First-principles data

substrate-free ZrO2 film with a thickness of 2 cation layers, cut parallel to the (001) plane of the polar Pca21 crystal, polar axis c, with 1 × (F⁻ added on the positive face and O replaced by F on the negative face) per 27 Å² cell, faces named by its polarization as cut by r²SCAN on r²SCAN+rVV10 geometries (remark: not checked against measurements) -> bulk energy of the parent phase with respect to monoclinic P21/c bulk 50.0 meV per cation
4H-SiC, fluorine interstitial (F_i), 4H polytype, charge -1, no free-carrier scattering, 1e20 defects/cm³, averaged over directions by PBEsol (partly with r²SCAN force constants) + T-matrix and Boltzmann transport (remark: the same calculation in r2SCAN missed its lab check on dopants that give free carriers; the defect's scattering is probably a little low; from a small supercell, whose images affect the defect strongly) -> relative lowering of the 300 K lattice thermal conductivity 32 %, thermal resistivity increment ΔW (300 K) 1.1 m K/kW
lanthanum atom replacing molybdenum in a free-standing 2H-MoS2 monolayer by r²SCAN+rVV10 with spin–orbit coupling (remark: such values missed their lab check) -> (0/+1) level relative to the valence band maximum -0.12 eV, donor ionization energy (0/+1) 1.85 eV, (+1/0) charge transition level relative to the vacuum level -6.24 eV, acceptor ionization energy (−1/0) 0.81 eV, (−1/0) level's depth below the conduction band minimum 0.92 eV, (0/-1) charge transition level relative to the vacuum level -5.32 eV
the reaction SiH2* → SiH* + H* on Si-terminated HfSi(210) (axes b < c < a) by r²SCAN+rVV10//rev-vdW-DF2 (remark: not checked against measurements) -> reaction energy E_rxn, non-interacting separate adsorbates 0.37 eV
BuSH adsorbed on bare Ir(111), coverage 0.98 per nm², intact by vdW-DF2 (remark: the same calculation in r2SCAN+rVV10 missed its lab check) -> electronic adsorption energy ΔE_ads, exothermic negative -1.17 eV
a-In–Ga–Zn–O with cation ratio In:Ga:Zn = 4:2:3, O atom (bonded to 1 In and 2 Zn; to 1 In and 3 Zn without the defect; 2.92 Å from the defect) at an O vacancy holding one H (charge +1; as H on metal; the missing O was bonded to 3 In and 1 Zn; nearest metals In at 2.1 Å, In at 2.3 Å, Zn at 2.3 Å, In at 2.4 Å and Zn at 3.2 Å) by LAK on r²SCAN geometries (remark: such values missed their lab check; a learned potential made the glass) -> ¹⁷O quadrupolar coupling constant C_Q 3.97 MHz
pristine bixbyite-type In2O3(111) after adsorption of 13.5 H/nm², removal of one surface atom as H2O(g), 1.78 nm² cell by RPBE//r²SCAN+rVV10 (remark: not checked against measurements; a rebuilt layer, which a real surface needn't reach; an upper bound; electrons probably enter the slab's conduction band, so it's sensitive to the cell and method) -> ΔE_rem (minimum over sites found, any ligands supplied by the surface) 0.60 eV
a-In–Ga–Zn–O with cation ratio In:Ga:Zn = 2:3:1, In atom (bonded to 5 O and 1 H; to 6 O without the defect; 2.08 Å from the defect) at an O vacancy holding one H (charge -1; as H on metal; the missing O was bonded to 2 In, 1 Ga and 1 Zn; nearest metals In at 1.5 Å, In at 1.8 Å, In at 2.6 Å, In at 2.8 Å and Ga at 3.4 Å) by LAK on r²SCAN geometries (remark: such values missed their lab check, which had only other elements; a learned potential made the glass; metals trap two of the electrons, and in HSE06 such forms are almost never as stable as charge +1) -> ¹¹⁵In quadrupolar coupling constant C_Q 210 MHz
Cl substituting for Al at the (101)[010] symmetric tilt grain boundary in θ-CuAl2, one solute atom per 0.92 nm² by RPBE (remark: not checked against measurements; a lower structure of the clean boundary exists) -> ΔW_sep per solute atom (Rice-Wang), solute at the most stable site of either fracture surface, negative for embrittlement -1.72 eV
the reaction NH3* + O* → NH2* + OH* on Co/Si-terminated CoSi(100) by harmonic transition-state theory on r²SCAN+rVV10//rev-vdW-DF2 (remark: the same calculation in rev-vdW-DF2 missed its lab check on barriers; the energy of spin polarization is rev-vdW-DF2's; the slab's lower magnetic state isn't used) -> lg(k_rev/s⁻¹) at 300 °C, site-normalised, unit coverages 4.3
SiF2 on hydroxylated α-quartz SiO2(0001) with 9.7 geminal (Q2) silanols per nm², coverage 0.70 per nm², intact by r²SCAN+rVV10 -> net Bader charge of the adsorbate -0.01 e, vacuum-level change caused by the adsorbate 0.34 eV
GaMe3 adsorbed on Si(110), with one H on each top Si atom, coverage 0.80 per nm², intact by r²SCAN+rVV10 -> surface preparation energy (distortion to the adsorption geometry) 0.01 eV, adsorbate deformation energy 0.03 eV, E_int between the deformed adsorbate and surface -0.45 eV, Ec^nl contribution to E_ads -0.26 eV
beta-Ga2O3 (C2/m), C on O's site next to interstitial H, charge +3, at a 3-fold site of O, C1 but nearly Cs symmetry, local vibrational mode: the 4th highest of 5 by r²SCAN -> mode kinetic energy fraction on the defect C 0.64, normalized kinetic energy distribution (KED) weight in the mode for a neighboring O atom 1.45 Å away from the defect's C 0.17, normalized kinetic energy distribution (KED) weight in the mode for a neighboring O atom 1.46 Å away from the defect's C 0.16
α-In2Se3-type Ga2Se3 monolayer, at +2% biaxial strain, uniform polarization reversal at fixed lattice by r²SCAN (remark: not checked against measurements; rough) -> barrier out of a deeper well on the path 41 meV per 5-atom cell
3-atom Al cluster on θ-TaN(0001) with a full layer of NH in the sites of the next N, lowest heaped or upright form by GGA-PBEsol (remark: an idealized termination) -> shortest Al-Al distance in the cluster 2.65 Å, shortest bond length to surface N 1.92 Å, Bader charge transfer from the cluster to the support (positive when the cluster loses electrons) 2.80 e, sum of the Hirshfeld spin moments of the cluster atoms 0.0 Bohr magnetons, binding energy of the cluster to the surface, relative to the free cluster in the same frozen geometry (positive if bound) 5.73 eV
3L-WS2 in the AbA-BcB-AbA configuration, sites lettered from the bottom, anions in capitals by HSE06 on r²SCAN+rVV10 geometries (remark: not checked against measurements) -> VB edge position at Γ relative to E_vac on the upper side -5.574 eV, projected weight of the highest-energy valence band state on layer 1 from the bottom 20 %, projected weight of the highest-energy valence band state on layer 2 from the bottom 60 %, projected weight of the highest-energy valence band state on layer 3 from the bottom 20 %, K-point conduction-band minimum (CBM) measured from the upper-surface vacuum level -3.804 eV, fraction of the CBM probability density in layer 1 from the bottom 50 %
an isolated pair of neutral S and K atoms, lowest electronic state found by scalar-relativistic r²SCAN -> ε_HOMO(R = 0.15 Å) -5.00 eV, ε_HOMO(R = 0.2 Å) -4.51 eV, ε_HOMO(R = 0.25 Å) -3.89 eV, ε_HOMO(R = 0.3 Å) -3.26 eV, ε_HOMO(R = 0.35 Å) -2.24 eV, ε_HOMO(R = 0.4 Å) -1.44 eV
elementary step CH3C(CH)NC(CH3)NC(CH2)CH2* + O* → CH3C(C)NC(CH3)NC(CH2)CH2* + OH* on Cu(111) by optB88-vdW//rev-vdW-DF2 (remark: the same calculation in rev-vdW-DF2 missed its lab check) -> activation barrier from reactants adsorbed at infinite separation 1.36 eV
gas-phase dissociation ZrCl4(OMe2) → ZrCl4 + Me2O by B2GP-PLYP-D3(BJ)//ωB97X-D3(BJ) (remark: not checked against measurements) -> bond dissociation energy D_0 0.81 eV
rhodium silicide (Rh5Si3) (Pbam, orthorhombic), r2SCAN structure, axes c < a < b by LAK + Boltzmann transport with a constant mean free path (remark: the same calculation in r2SCAN missed its lab check) -> apparent charge-carrier density from the modulus of the mean Hall constant at 295 K 3.55 ×10²² cm⁻³, Hall mobility μH at 295 K per nanometer of mean free path 0.935 cm2/V·s
wurtzite InN (P63mc, hexagonal), substitutional gallium impurity at the indium site (GaIn), neutral, 1e20 defects/cm³, averaged over directions by PBEsol (partly with r²SCAN force constants) + T-matrix and Boltzmann transport (remark: the same calculation in r2SCAN missed its lab check; the host's gap nearly or wholly closes in this functional) -> relative lowering of the 300 K lattice thermal conductivity 35 %, thermal resistivity increment ΔW (300 K) 4.8 m K/kW
gaseous Ru(MeCp)(dmpd), name: (2,4-dimethylpentadienyl)(methylcyclopentadienyl)ruthenium by ωB97M-V//ωB97X-D3(BJ) (remark: not checked against measurements) -> first vertical ionization energy 6.98 eV, ionization energy (adiabatic) 6.54 eV
In-Zn-O in the amorphous phase (In:Zn at. ratio 1:2), O atom (neighbours Zn at 1.94 Å (which has 4 O), Zn at 1.97 Å (4 O), Zn at 2.07 Å (4 O), In at 2.14 Å (6 O)), defect-free, quenched sample 2 by HSE06 ΔSCF on r²SCAN geometries (remark: not checked against measurements; a learned potential made the glass) -> O 1s BE shift vs. mean O BE of the defect-free film 0.44 eV
CoH2F → CoH2 + F (gas phase) by ωB97M-V//ωB97X-D3(BJ) (remark: not checked against measurements; a ground state's spin is unsure; a species has a lower, rearranged form) -> bond dissociation energy D_0 3.26 eV
aqueous cleavage of the Si-Si bond of SiH2-SiH2 in the ring SiH2(SiH2)5 (a cluster model of amorphous silicon) by water, 3 further explicit waters, in pure water, associative path by LC-ωPBE-D3(BJ)/SMD//B3LYP-D4 (remark: this method missed its lab check) -> Gibbs free energy barrier at 25 °C (largest rise from the reactants or any preceding minimum) 139.6 kJ mol⁻¹, log10 of the pseudo-first-order Eyring rate constant per bond in s⁻¹ at 25 °C in pure water -11.7
In-Ga-O in the amorphous phase (In:Ga at. ratio 1:2), O atom (bonded to 1 In and 2 Ga; 3.90 Å from the defect) at an O vacancy holding one H (charge -1; as H on metal; the missing O was bonded to 2 In and 1 Ga; nearest metals Ga at 1.5 Å, In at 2.0 Å, In at 2.4 Å, Ga at 3.0 Å and Ga at 3.4 Å) by r²SCAN (remark: not checked against measurements; a learned potential made the glass; metals trap two of the electrons, and in HSE06 such forms are almost never as stable as charge +1; without the cell's charged background, about 0.2 eV higher per unit of positive charge; with the core hole its sign may differ) -> initial-state contribution to the O 1s binding energy shift from the average over O atoms in the defect-free film -0.15 eV, change in the atom's initial-state O 1s binding energy on introducing the defect 0.05 eV
Cu in place of one Co atom 3.8 Å below the Co/Si-terminated CoSi2(110) surface by RPBE on rescaled rev-vdW-DF2 geometries (remark: the same calculation in rev-vdW-DF2 missed its lab check on pure metals) -> formation energy of substitutional Cu on the Co site, referenced to solid Cu and ferromagnetic solid Co 1.41 eV
Sn-doped rutile TiO2 (5 Sn replacing Ti in 8 formula units), one quasi-random cell, stress-free, space group Imm2, the ideal rutile cell's axes a ≤ b, single domain at 0 K and fixed strain by r²SCAN+rVV10 with PBEsol's Born charges and ε∞ (remark: this method missed its lab check; the cell is polar, so this may be a frozen ferroelectric's response; undoped rutile TiO2 comes out much too soft) -> minimum principal static relative permittivity 24.6, intermediate principal component of the diagonalized static dielectric tensor 25.0, max. principal static k-value 41.7
amorphous InGaZnO4 of low density (5.24 g/cm³), In atom (bonded to 5 O; 3.65 Å from the defect) at an O vacancy holding two H (charge 0; as two H on metals; the missing O was bonded to 2 Ga and 2 Zn; nearest metals Ga at 1.8 Å, Zn at 2.1 Å, Ga at 2.7 Å, Zn at 2.7 Å and Zn at 3.6 Å) by r²SCAN (remark: not checked against measurements; a learned potential made the glass; includes a lasting rearrangement of the glass; with the core hole its sign may differ) -> initial-state contribution to the In 1s binding energy shift from the average over In atoms in the defect-free film -0.27 eV, change in the atom's initial-state In 1s binding energy on introducing the defect -0.06 eV
hydroxylated anatase-phase TiO2 (001), terminal OH site density 4.7 per nm², reaction O-H* + MoO2Cl2 → O-MoO2Cl* + HCl (first ligand exchange), 1.28 nm² cell by HSE06-D3(BJ)//r²SCAN+rVV10 (remark: r2SCAN+rVV10 missed its lab check on barriers; a more strongly bound state lies off this path) -> ΔE‡ (from the adsorbed state) 0.55 eV, overall reaction barrier, maximum energy rise from any state to a subsequent state, including product desorption 0.74 eV
aqueous cleavage of the Si-Sb bond of SiH2(OH)-SbH2 (a cluster model of antimony-doped silicon) by F⁻, 3 further explicit waters, etchant at 1 mol/L, associative path by B3LYP-D4/C-PCM (remark: this method missed its lab check) -> ΔG at 25 °C from the lower to the upper of the two points defining the ωB97M-V barrier 53.7 kJ mol⁻¹
aqueous conversion of [TeO(OH)2(H2O)] (seesaw, singlet) to [TeO(OH)2] (trigonal pyramidal, singlet), balanced by liquid water by PBE0-D3(BJ)/SMD//B3LYP-D4 with no outer waters (remark: not checked against measurements) -> standard ΔG at 25 °C -7.2 kJ mol⁻¹